Computed values

## reduced-density amorphous InGaZnO₄ (ρ = 4.75 g cm⁻³), H atom (neighbours Zn at 1.80 Å (which has 3 O), In at 1.95 Å (5 O), Zn at 2.07 Å (3 O); nearest O at 2.66 and 2.77 Å; H at 2.17 Å) at an O vacancy holding two H (charge +1; as two H on metals; the missing O was bonded to 1 In and 3 Zn; nearest metals Zn at 1.8 Å, In at 2.0 Å, Zn at 2.1 Å, Zn at 3.0 Å and Zn at 3.1 Å)
r²SCAN results
remark: a learned potential made the glass; the structure isn't a minimum in HSE06; this form is never the stable one in HSE06
¹H isotropic hyperfine parameter a: 171 MHz
principal hyperfine parameter Aii of ¹H (smallest in magnitude): 166 MHz
intermediate-magnitude principal value of the ¹H hyperfine tensor: 169 MHz
principal hyperfine parameter Aii of ¹H (largest in magnitude): 177 MHz

## HfSiO₄ (I4₁/amd, tetragonal), germanium at the hafnium position (GeHf), charge -1, spin 1/2, about C2v symmetry, nucleus: O with 1 Si at 1.63 Å, 1 Ge at 2.07 Å and 1 Hf at 2.23 Å, 2.07 Å from the atom with the most spin, mean of 2 alike
r2SCAN on HSE06 geometries results
remark: this charge is never the stable one
local spin population from Voronoi analysis: 0.082 electrons

## free-standing (110) slab of polar orthorhombic (Pca21) ZrO₂ with 8 cation layers, P ∥ c, 1 H₂O(ads) per face, 37 Å² cell
r2SCAN+rVV10 results
remark: not checked against measurements
ratio of mid-film to bulk polar displacement along the bulk polar direction: 90 %
size of the in-plane polar shift between the cation and anion sublattices in the middle of the film: 0.261 angstrom
magnitude of the relative cation–anion displacement along the surface normal in the middle of the slab: 0.000 angstrom

## amorphous In-Zn oxide (In:Zn = 1:2), Zn atom (bonded to 4 O; 3.54 Å from the defect) at an O vacancy holding two H (charge +2; as one H on metal and a hydroxyl; the missing O was bonded to 2 In and 2 Zn; nearest metals Zn at 1.9 Å, In at 2.0 Å, In at 2.3 Å, Zn at 3.0 Å and Zn at 3.5 Å)
HSE06 on r2SCAN geometries results
remark: such values missed their lab check; a learned potential made the glass
QCC C_Q for Zn-67: -12.9 MHz

## gaseous SiCl4(PH3)
PBE0-D3(BJ) results
dipole moment: 0.58 D
energy of the highest occupied molecular orbital: -7.86 eV
calculated E_LUMO − E_HOMO: 7.01 eV
ZPE: 84.0 kJ mol⁻¹
S° at T = 298 K: 461 J/(mol K)
strongest infrared absorption peak, harmonic wavenumber: 616 cm⁻¹

## NH₂/NH-terminated a-Si₃N₄ (4.3 NH₂ nm⁻², 4.3 NH nm⁻²), N atom (bonded to 2 C and Zr; one of 3 alike) of intact adsorbed Zr(NMe2)4, 0.86 nm⁻² coverage
PBEsol ΔSCF on r2SCAN+rVV10 geometries results
remark: not checked against measurements; one small patch, and a learned potential made the glass; the surface is metastable, as it has a lower form; partly dissociated, with a bond stretched by over 18%; a bond of the surface opens
N 1s core-level shift relative to N bonded to 2 C and Zr in gas-phase Zr(NMe2)4: -0.65 eV

## gas-phase reaction Si(SiH3)(NMe2)3 → Si(NMe2)3 + SiH3
a collision-limit estimate on CCSD(T)//PBE0-D3(BJ) results
remark: not checked against measurements
log10(k∞,max/s⁻¹) at 200 °C: -16.8
log10(k∞,max/s⁻¹) at 300 °C: -10.6
log10(k∞,max/s⁻¹) at 400 °C: -6.3

## α-quartz GeO₂ (P3₁21, trigonal), nitrogen at the oxygen position (NO), ground-state configuration in each charge state
HSE06 results
remark: the supercell may bias an open shell's anisotropy; not checked against measurements
slope of the defect formation energy versus biaxial strain in the (001) plane (tensile positive) for charge state 0: -7 meV/%
strain sensitivity of the defect formation energy under [100] uniaxial tensile stress, signed minimum over orientations (q = 0): -14 meV/%
rate of change of the formation energy with uniaxial-stress tensile strain along [100], q = 0, highest value over orientations: 5 meV/%